{"formula": "RhMnGe", "sg": "Pnma", "xc": "r2SCAN", "ΔEf [eV/atom]": -0.5}
{"formula": "In6S7", "sg": "P21/m", "xc": "r2SCAN", "ΔEf [eV/atom]": -0.7}
{"formula": "Al2CoMn", "sg": "I4/mmm", "xc": "r2SCAN", "ΔEf [eV/atom]": -0.4}
{"formula": "PbS3", "sg": "P21/m", "xc": "r²SCAN+rVV10", "ΔEf [eV/atom]": -0.3}
{"formula": "AgFeV2O7", "sg": "P-1", "xc": "r2SCAN", "ΔEf [eV/atom]": -2.0}
{"formula": "CuS2Br6", "sg": "P-1", "xc": "rev-vdW-DF2", "ΔEf [eV/atom]": -0.1}
{"formula": "CdAg2SiTe3S", "sg": "P1", "xc": "HSE06+D3", "ΔEf [eV/atom]": -0.3}
{"formula": "Bi2La2Ca", "sg": "P4/mbm", "xc": "r2SCAN", "ΔEf [eV/atom]": -1.1}
{"formula": "GaFeTa4", "sg": "P4/mcc", "xc": "r2SCAN", "ΔEf [eV/atom]": -0.2}
{"formula": "Rh2HoLi", "sg": "Fm-3m", "xc": "r2SCAN", "ΔEf [eV/atom]": -0.6}
{"formula": "langasite-type TaGa3Sr3Si2O14", "xc": "r2SCAN", "ΔEf [eV/atom]": -2.9}
{"formula": "TaVB3", "sg": "Cmcm", "xc": "r2SCAN", "ΔEf [eV/atom]": -0.8}